Computed values

Crystal  Space group  System  Method  Ionization energy [eV]
SnSiC2  P3m1  (11-20) surface, 8.4 Å film  HSE06@PBE  5.30
SnGeSb2Te5  Cm  (010) surface, 12.4 Å film  r2SCAN meta-GGA  4.66